First-principles data

When a Zn atom (with a share of the trapped electrons; neighbours O at 1.85, 2.08 and 2.13 Å; nearest metal In at 2.53 Å; 4.87 Å from the defect) at interstitial H (charge -1; as a hydroxyl; nearest metals Zn at 2.1 Å, Ga at 2.3 Å, Ga at 2.5 Å, In at 2.9 Å and In at 3.2 Å) in a-InGaZnO4 (cooling rate 270 K/ps) is calculated with r²SCAN ΔSCF (remark: not checked against measurements; a learned potential made the glass; metals trap two of the electrons, and in HSE06 such forms are almost never as stable as charge +1; includes a lasting rearrangement of the glass; without the cell's charged background, about 0.2 eV higher per unit of positive charge), the core-level Zn 2p binding-energy shift (relative to its element's mean in the defect-free film) is 0.40 eV.